Computed values

At the PBEsol on HSE06 geometries level, a Zn–N defect pair (Zn(In)–N(O)) in cubic In2O3 (charge +2, spin 1, on the In site with 6 O at a mean 2.19 Å, about C1 symmetry, nucleus: In with 5 O at 2.09 to 2.19 Å, 3.4 Å from the atom with the most spin) shows an e²Qq/h of ¹¹⁵In of 291 MHz and a Voronoi spin population of the atom of 0.010 electrons.
At the DD-PBE0 on HSE06 geometries level, a vacancy–W defect pair (Va(In)–W(In)) in InGaZnO4 (No. 10) (Ga and Zn ordered in rows, charge -1, spin 1/2, on the In site with 6 O at a mean 2.19 Å and the In site with 6 O at a mean 2.19 Å, about C1 symmetry, nucleus: In with 6 O at 2.09 to 2.25 Å, 3.27 Å from the atom with the most spin) (remark: sensitive to the k-mesh) shows an e²Qq/h of ¹¹⁵In of 172 MHz and a Voronoi spin population of the atom of 0.022 electrons.
According to DD-PBE0 on HSE06 geometries, an In–F defect pair (In(Hf)–F(O)) in monoclinic HfO2 (No. 14) (charge -1, spin 1/2, on the O site with 3 Hf at a mean 2.08 Å, about C1 symmetry, nucleus: In with 6 O at 2.16 to 2.41 Å and 1 F at 2.28 Å, part of the defect and with the most spin) (remark: this charge is never the stable one; the sign means little, as η is near 1) has an e²Qq/h of ¹¹⁵In of -102 MHz.